{"formula": "a-In–Ga–Zn–O with cation ratio In:Ga:Zn = 2:1:1", "case": "Zn atom (bonded to 4 O at 1.95 to 2.14 Å), defect-free quenched configuration #6", "xc": "HSE06 on r²SCAN geometries", "remark": "such values missed their lab check; a learned potential made the glass", "nuclear quadrupole coupling constant C_Q of ⁶⁷Zn [MHz]": -13.4}
{"formula": "amorphous In-Zn oxide (In:Zn = 1:3)", "case": "Zn atom (bonded to 4 O at 1.92 to 2.08 Å), defect-free, quenched sample 1", "xc": "r²SCAN with semicore states", "remark": "such values missed their lab check; a learned potential made the glass", "nuclear quadrupole coupling constant C_Q of ⁶⁷Zn [MHz]": 24.2}
{"formula": "amorphous InGaZnO4", "case": "Zn atom (bonded to 4 O; 3.81 Å from the defect) at an O vacancy (charge +2; the missing O was bonded to 1 Ga and 2 Zn; nearest metals Zn at 2.0 Å, Zn at 2.0 Å, Ga at 2.6 Å, Ga at 2.9 Å and In at 3.7 Å)", "xc": "LAK on r²SCAN geometries", "remark": "such values missed their lab check; a learned potential made the glass; includes a lasting rearrangement of the glass", "nuclear quadrupole coupling constant C_Q of ⁶⁷Zn [MHz]": -25.5}
{"formula": "a-In–Ga–Zn–O with cation ratio In:Ga:Zn = 2:1:2", "case": "Zn atom (bonded to 5 O; 3.81 Å from the defect) at an O vacancy (charge +2; the missing O was bonded to 2 In and 2 Zn; nearest metals In at 2.4 Å, Zn at 2.7 Å, In at 2.8 Å, Zn at 3.2 Å and In at 3.6 Å)", "xc": "LAK on r²SCAN geometries", "remark": "such values missed their lab check; a learned potential made the glass; includes a lasting rearrangement of the glass", "nuclear quadrupole coupling constant C_Q of ⁶⁷Zn [MHz]": -18.0}
{"formula": "a-In–Ga–Zn–O with cation ratio In:Ga:Zn = 1:1:4", "case": "Zn atom (bonded to 5 O; to 4 O without the defect; 2.50 Å from the defect) at an O vacancy holding two H (charge +2; as one H on metal and a hydroxyl; the missing O was bonded to 4 Zn; nearest metals Zn at 2.0 Å, Zn at 2.3 Å, Zn at 2.3 Å, Zn at 2.3 Å and Zn at 3.5 Å)", "xc": "HSE06 on r²SCAN geometries", "remark": "such values missed their lab check; a learned potential made the glass", "nuclear quadrupole coupling constant C_Q of ⁶⁷Zn [MHz]": -14.0}
{"formula": "amorphous In-Ga-Zn oxide (In:Ga:Zn = 3:1:2)", "case": "Zn atom (bonded to 4 O; 2.32 Å from the defect) at an O vacancy (charge 0; the missing O was bonded to 1 In and 3 Zn; nearest metals In at 1.7 Å, Zn at 2.0 Å, Zn at 2.3 Å, Zn at 2.5 Å and Zn at 3.4 Å)", "xc": "r2SCAN meta-GGA", "remark": "such values missed their lab check; a learned potential made the glass; it may ionize in a larger cell", "nuclear quadrupole coupling constant C_Q of ⁶⁷Zn [MHz]": 34.0, "EFG asymmetry parameter η": 0.71}
{"formula": "a-In-Zn-O (cation ratio In:Zn = 1:5)", "case": "Zn atom (bonded to 5 O; to 4 O without the defect; 3.62 Å from the defect) at an O vacancy holding one H (charge +1; as H on metal; the missing O was bonded to 4 Zn; nearest metals Zn at 2.0 Å, Zn at 2.1 Å, Zn at 2.2 Å, Zn at 2.6 Å and Zn at 3.6 Å)", "xc": "HSE06 on r²SCAN geometries", "remark": "such values missed their lab check; a learned potential made the glass; includes a lasting rearrangement of the glass", "nuclear quadrupole coupling constant C_Q of ⁶⁷Zn [MHz]": -14.9}
{"formula": "a-In–Ga–Zn–O with cation ratio In:Ga:Zn = 3:1:1", "case": "Zn atom (bonded to 4 O; 2.71 Å from the defect) at interstitial H (charge -1; as H on metal; nearest metals Ga at 1.7 Å, In at 1.8 Å, Zn at 2.7 Å, In at 3.2 Å and In at 3.3 Å)", "xc": "LAK on r²SCAN geometries", "remark": "such values missed their lab check; a learned potential made the glass; usually not the lowest form at this charge; the sign means little, as η is near 1", "nuclear quadrupole coupling constant C_Q of ⁶⁷Zn [MHz]": 17.7}
{"formula": "a-Ga-Zn-O (cation ratio Ga:Zn = 1:1)", "case": "Zn atom (neighbours O at 1.93, 2.00 and 2.03 Å; H at 1.60 Å; nearest metal Ga at 2.90 Å; 1.6 Å from the defect) at interstitial H (charge -1; as H on metal; nearest metals Zn at 1.6 Å, Zn at 1.9 Å, Ga at 2.2 Å, Ga at 3.0 Å and Ga at 3.1 Å)", "xc": "LAK on r²SCAN geometries", "remark": "such values missed their lab check; a learned potential made the glass; usually not the lowest form at this charge", "nuclear quadrupole coupling constant C_Q of ⁶⁷Zn [MHz]": -19.3, "EFG asymmetry parameter η": 0.86}
{"formula": "amorphous In-Ga-Zn oxide (In:Ga:Zn = 1:3:6)", "case": "Zn atom (bonded to 4 O; to 5 O without the defect; 3.19 Å from the defect) at interstitial H (charge -1; as H on metal; nearest metals Ga at 1.6 Å, Zn at 2.0 Å, Zn at 2.1 Å, Zn at 3.2 Å and Zn at 3.3 Å)", "xc": "LAK on r²SCAN geometries", "remark": "such values missed their lab check; a learned potential made the glass; usually not the lowest form at this charge", "nuclear quadrupole coupling constant C_Q of ⁶⁷Zn [MHz]": -18.8}
{"formula": "a-Ga-Zn-O (cation ratio Ga:Zn = 1:5)", "case": "Zn atom (bonded to 4 O; 3.64 Å from the defect) at interstitial H (charge -1; as H on metal; nearest metals Zn at 1.6 Å, Zn at 1.7 Å, Zn at 2.2 Å, Zn at 2.8 Å and Zn at 3.2 Å)", "xc": "LAK on r²SCAN geometries", "remark": "such values missed their lab check; a learned potential made the glass; usually not the lowest form at this charge; includes a lasting rearrangement of the glass", "nuclear quadrupole coupling constant C_Q of ⁶⁷Zn [MHz]": -13.2}
{"formula": "a-In-Zn-O (cation ratio In:Zn = 1:2)", "case": "Zn atom (bonded to 4 O at 1.93 to 2.10 Å), defect-free quenched configuration #2", "xc": "r2SCAN meta-GGA", "remark": "such values missed their lab check; a learned potential made the glass; the sign means little, as η is near 1", "nuclear quadrupole coupling constant C_Q of ⁶⁷Zn [MHz]": 17.9, "EFG asymmetry parameter η": 0.97}
{"formula": "amorphous In-Zn oxide (In:Zn = 1:1)", "case": "Zn atom (bonded to 3 O; to 4 O without the defect; 1.59 Å from the defect) at an O vacancy (charge 0; the missing O was bonded to 2 In and 2 Zn; nearest metals Zn at 1.6 Å, In at 2.0 Å, Zn at 2.1 Å, In at 2.3 Å and Zn at 3.4 Å)", "xc": "LAK on r²SCAN geometries", "remark": "such values missed their lab check; a learned potential made the glass; it may ionize in a larger cell", "nuclear quadrupole coupling constant C_Q of ⁶⁷Zn [MHz]": 20.7}
{"formula": "a-In–Ga–Zn–O with cation ratio In:Ga:Zn = 5:1:6", "case": "Zn atom (bonded to 4 O; 2.88 Å from the defect) at an O vacancy holding two H (charge +2; as one H on metal and a hydroxyl; the missing O was bonded to 2 In and 1 Ga; nearest metals Ga at 1.7 Å, In at 2.1 Å, Zn at 3.2 Å, In at 3.3 Å and Zn at 3.4 Å)", "xc": "r2SCAN meta-GGA", "remark": "such values missed their lab check; a learned potential made the glass", "nuclear quadrupole coupling constant C_Q of ⁶⁷Zn [MHz]": 11.2, "EFG asymmetry parameter η": 0.65}
{"formula": "a-In–Ga–Zn–O with cation ratio In:Ga:Zn = 4:2:3", "case": "Zn atom (bonded to 4 O; 3.10 Å from the defect) at an O vacancy holding one H (charge +1; as H on metal; the missing O was bonded to 3 In; nearest metals In at 2.0 Å, In at 2.2 Å, In at 2.2 Å, Ga at 3.0 Å and Zn at 3.1 Å)", "xc": "LAK on r²SCAN geometries", "remark": "such values missed their lab check; a learned potential made the glass", "nuclear quadrupole coupling constant C_Q of ⁶⁷Zn [MHz]": 21.6}
{"formula": "a-In–Ga–Zn–O with cation ratio In:Ga:Zn = 5:1:3", "case": "Zn atom (bonded to 4 O at 1.91 to 1.99 Å), defect-free quenched configuration #1", "xc": "HSE06 on r²SCAN geometries", "remark": "such values missed their lab check; a learned potential made the glass", "nuclear quadrupole coupling constant C_Q of ⁶⁷Zn [MHz]": -14.9}
{"formula": "a-In–Ga–Zn–O with cation ratio In:Ga:Zn = 1:1:2", "case": "Zn atom (bonded to 4 O; 3.78 Å from the defect) at an O vacancy holding one H (charge +1; as H on metal; the missing O was bonded to 1 In, 1 Ga and 2 Zn; nearest metals Zn at 2.0 Å, Zn at 2.0 Å, In at 2.2 Å, Ga at 2.5 Å and Zn at 3.4 Å)", "xc": "HSE06 on r²SCAN geometries", "remark": "such values missed their lab check; a learned potential made the glass", "nuclear quadrupole coupling constant C_Q of ⁶⁷Zn [MHz]": -20.6}
{"formula": "a-In–Ga–Zn–O with cation ratio In:Ga:Zn = 1:2:1", "case": "Zn atom (bonded to 4 O; 2.49 Å from the defect) at an O vacancy holding two H (charge +2; as one H on metal and a hydroxyl; the missing O was bonded to 1 In, 2 Ga and 1 Zn; nearest metals Zn at 1.8 Å, In at 2.0 Å, Ga at 2.4 Å, Ga at 2.8 Å and Ga at 3.2 Å)", "xc": "HSE06 on r²SCAN geometries", "remark": "such values missed their lab check; a learned potential made the glass; includes a lasting rearrangement of the glass", "nuclear quadrupole coupling constant C_Q of ⁶⁷Zn [MHz]": 14.4}
{"formula": "a-Ga-Zn-O (cation ratio Ga:Zn = 1:2)", "case": "Zn atom (bonded to 4 O; 3.94 Å from the defect) at interstitial H (charge +1; as a hydroxyl; nearest metals Zn at 2.3 Å, Zn at 2.4 Å, Ga at 2.5 Å, Zn at 2.5 Å and Zn at 2.6 Å)", "xc": "r2SCAN meta-GGA", "remark": "such values missed their lab check; a learned potential made the glass", "nuclear quadrupole coupling constant C_Q of ⁶⁷Zn [MHz]": 23.2, "EFG asymmetry parameter η": 0.48}